formula & case & method & remark & result \\
\hline
surface reaction WOCl₄_ads → WCl₄_ads + O_ads on single-crystal W(110) & - & RPBE//rev-vdW-DF2 & it probably has a faster way to split & activation barrier from the adsorbed reactant 0.09 eV; energy of the transition state relative to the gas-phase reactant -2.61 eV \\
reaction Ru(PhEt)(chd)* → Ru(PhEt)* + chd* on Ru(0001) precovered with 1.3 PhEt per nm² & 1.59 nm² cell, PhEt: ethylbenzene, chd: 1,3-cyclohexadiene & RPBE//rev-vdW-DF2 & the path may rise further; only an estimate, as no saddle converged; the reactant is unbound in this method, so this means little & activation barrier from the adsorbed reactant 1.23 eV \\
step with initial state cyclo[CCCCHCHCH]* and final state CCHCHCHCC* on Rh (211) & - & r2SCAN+rVV10//rev-vdW-DF2 & the same calculation in rev-vdW-DF2 missed its lab check; the barrier may be too low, as DFT didn't follow the whole path; the slab's lower magnetic state isn't used & activation barrier from the adsorbed reactant 0.48 eV \\
Al(C₂H₅)Br* → Al(C₂H₅)* + Br* on the Al-terminated Al₃Ta(110) surface & - & rev-vdW-DF2 & this method missed its lab check; the saddle has no imaginary mode on a rigid slab & activation barrier from the adsorbed reactant 0.41 eV \\
Si₃H₈* → SiH₃SiH₂SiH₂* + H* on the Si-terminated NiSi₂(111) surface & - & r2SCAN+rVV10//rev-vdW-DF2 & the same calculation in rev-vdW-DF2 missed its lab check & activation barrier from the adsorbed reactant 0.71 eV; energy of the transition state relative to the gas-phase reactant 0.20 eV \\
the reaction CHNH2* → CHNH* + H* on Si-terminated tetragonal MoSi2(112) & - & rev-vdW-DF2 & this method missed its lab check; the surface itself rearranges & activation barrier from the adsorbed reactant 0.99 eV \\
scission of IrI₃* into IrI₂* and I* on the (011) face of IrSi terminated by Si (axes b < a < c) & - & r2SCAN+rVV10//rev-vdW-DF2 & the same calculation in rev-vdW-DF2 missed its lab check & activation barrier from the adsorbed reactant 0.34 eV \\
CH₂NCH₂* → CH₂NCH* + H* on the Mo/N-terminated β-Mo₂N(001) surface & - & optB88-vdW//rev-vdW-DF2 & the same calculation in rev-vdW-DF2 missed its lab check; the program warned about an electronic state & activation barrier from the adsorbed reactant 0.47 eV \\
dissociation of adsorbed HCN into adsorbed CH and N on C-precovered Ir(111) (3.9 C atoms per nm²) & cell cross-section 1.03 nm^2 & optB88-vdW//rev-vdW-DF2 & the same calculation in rev-vdW-DF2 missed its lab check on clean surfaces' barriers; the barrier may be too high, as the path starts above the reactants' lowest state; the layer rearranges into a higher form than its reference, and a lower one may exist; the search may have missed a lower arrangement of the layer & activation barrier from the adsorbed reactant 1.65 eV; reverse activation barrier from the separately adsorbed products 1.75 eV; energy of the transition state relative to the gas-phase reactant 0.64 eV; energy of the transition state less that on the clean surface, both relative to the gas 0.99 eV \\
the reaction TiCpCl2* → TiCpCl* + Cl* on Al-terminated Al3Ti(110) & - & rev-vdW-DF2 & this method missed its lab check & activation barrier from the adsorbed reactant 0.30 eV \\
the reaction Mo(CH2CHCH2)Cp(CO)* → Mo(CH2CHCH2)(Cp)* + CO* on Mo(321) & - & optB88-vdW//rev-vdW-DF2 & the same calculation in rev-vdW-DF2 missed its lab check; the barrier may be too low, as DFT didn't follow the whole path & activation barrier from the adsorbed reactant 0.65 eV \\
the reaction CH3CNCH3* → CH3NCCH2* + H* on Cu(111) & - & r2SCAN+rVV10//rev-vdW-DF2 & the same calculation in rev-vdW-DF2 missed its lab check & activation barrier from the adsorbed reactant 1.44 eV \\
Ni(CO)₂* → Ni(CO)* + CO* over Ni-terminated δ-Ni₂Si (100) (b < a < c) & - & RPBE//rev-vdW-DF2 & - & activation barrier from the adsorbed reactant 0.09 eV \\
surface reaction CH₂NH_ads → CH₂_ads + NH_ads at the Al/Sc-terminated (111) surface of Al₃Sc & - & RPBE//rev-vdW-DF2 & - & activation barrier from the adsorbed reactant 1.09 eV; energy of the transition state relative to the gas-phase reactant -0.22 eV \\
reaction CO* → C* + O* on Ni/Si-terminated NiSi(010) (axes b < a < c) & - & r2SCAN+rVV10//rev-vdW-DF2 & the same calculation in rev-vdW-DF2 missed its lab check & activation barrier from the adsorbed reactant 1.08 eV; energy of the transition state relative to the gas-phase reactant -0.27 eV \\
reaction Cu(dmap)2* → Cu(dmap)* + dmap* on Al-terminated θ-CuAl2(001) precovered with 5.5 CH3 per nm² & 1.83 nm² cell, dmap: 1-dimethylamino-2-propoxide & RPBE//rev-vdW-DF2 & the surface itself rearranges; the layer rearranges into a higher form than its reference, and a lower one may exist & activation barrier from the adsorbed reactant 0.16 eV; energy of the transition state relative to the gas-phase reactant -0.37 eV \\
reaction TiCpCl3* → Ti(cyclo[CCHCHCHCH])Cl3* + H* on Al-terminated γ-TiAl(110) & - & rev-vdW-DF2 & this method missed its lab check & activation barrier from the adsorbed reactant 1.04 eV; energy of the transition state relative to the gas-phase reactant 0.12 eV \\
the reaction SiBr2Cl* → SiBr2* + Cl* on Si/Ti-terminated C54-TiSi2(131) (axes a < b < c) & - & optB88-vdW//rev-vdW-DF2 & the same calculation in rev-vdW-DF2 missed its lab check; a reactant or product has no intact minimum; further bonds break past the saddle & activation barrier from the adsorbed reactant 0.10 eV \\
dissociation of adsorbed CCCC to adsorbed CCC and C on the Si termination of PtSi(011) (cell with b < a < c) & - & RPBE//rev-vdW-DF2 & the surface itself rearranges & activation barrier from the adsorbed reactant 3.08 eV \\
surface reaction SiH₃OH_ads → SiH₃_ads + OH_ads on Mo₅Si₃(110), Si termination & - & RPBE//rev-vdW-DF2 & - & activation barrier from the adsorbed reactant 1.38 eV; energy of the transition state relative to the gas-phase reactant 0.70 eV \\
CH₃CH₂CH₃* → CH₃CH₂CH₂* + H* on the Si-terminated CoSi₂(111) surface & - & RPBE//rev-vdW-DF2 & the reactant is unbound in this method, so this means little & activation barrier from the adsorbed reactant 1.44 eV \\
WI₄_ads → WI₃_ads + I_ads on silicon-terminated tetragonal WSi₂(112) & - & RPBE//rev-vdW-DF2 & the surface itself rearranges & activation barrier from the adsorbed reactant 0.02 eV \\
Ti(NH)(a) → Ti(a) + NH(a) on the TiN(100) surface terminated by both N and Ti & - & RPBE//rev-vdW-DF2 & - & activation barrier from the adsorbed reactant 2.11 eV \\
the reaction SiH3SiH* → SiH3* + SiH* on Si-terminated NbSi2(10-12) & - & r2SCAN+rVV10//rev-vdW-DF2 & the same calculation in rev-vdW-DF2 missed its lab check & activation barrier from the adsorbed reactant 0.71 eV \\
surface reaction CH₃N(CH)CHCHNCH₃_ads → CH₃NCHCH_ads + CH₃NCH_ads at the Co/Si-terminated (100) surface of CoSi & - & RPBE//rev-vdW-DF2 & - & activation barrier from the adsorbed reactant 1.45 eV \\